crystal & symmetry & functional & magnetic moment [μB/atom] \\
\hline
Re2FeB2 & Immm & r2SCAN meta-GGA & 0.30 \\
Ca2Rh2Ge & Fdd2 & r2SCAN meta-GGA & 0.00 \\